Simulation summary

According to r²SCAN, TiCrB₂ in No. 38 has a shear elastic modulus of 225 GPa, a Young's modulus of elasticity of 524 GPa, a Poisson ratio of 0.17, a density ρ of 5.46 g cm⁻³, a bulk modulus (K) of 262 GPa and an A^U of 0.10.

At the r²SCAN level, Ta3Zn2N in P4132 shows a shear elastic modulus of 133 GPa, a Young's modulus of elasticity of 334 GPa, a Poisson ratio of 0.25, a density ρ of 13.6 g cm⁻³, a bulk modulus (K) of 224 GPa and an A^U of 0.02.

At the r²SCAN level, ScRh2Zn in Fm-3m shows a shear elastic modulus of 69.9 GPa, a Young's modulus of elasticity of 184 GPa, a Poisson ratio of 0.32, a density ρ of 8.88 g cm⁻³, a bulk modulus (K) of 169 GPa and an A^U of 0.15.

At the r2SCAN+rVV10 level, AgIn₃As₂Se₂ in No. 115 shows a shear elastic modulus of 18.5 GPa, a Young's modulus of elasticity of 50.0 GPa, a Poisson ratio of 0.35, a density ρ of 5.66 g cm⁻³, a bulk modulus (K) of 56.0 GPa and an A^U of 0.64.

At the r2SCAN+rVV10 level, BaSr₂In₂Sb₄ in No. 12 shows a shear elastic modulus of 18.0 GPa, a Young's modulus of elasticity of 46.2 GPa, a Poisson ratio of 0.28, a density ρ of 5.55 g cm⁻³, a bulk modulus (K) of 35.4 GPa and an A^U of 0.40.

According to r2SCAN+rVV10, Ce₂BiN in No. 129 has a shear elastic modulus of 31.0 GPa, a Young's modulus of elasticity of 79.4 GPa, a Poisson ratio of 0.28, a density ρ of 8.08 g cm⁻³, a bulk modulus (K) of 60.1 GPa and an A^U of 1.9.

At the r²SCAN level, Ca₄Pd₃Au in No. 25 shows a shear elastic modulus of 23.1 GPa, a Young's modulus of elasticity of 60.6 GPa, a Poisson ratio of 0.31, a density ρ of 5.92 g cm⁻³, a bulk modulus (K) of 52.8 GPa and an A^U of 0.55.

According to r²SCAN, LaScMgZn in P4mm has a shear elastic modulus of 24.1 GPa, a Young's modulus of elasticity of 61.9 GPa, a Poisson ratio of 0.28, a density ρ of 4.60 g cm⁻³, a bulk modulus (K) of 47.9 GPa and an A^U of 2.1.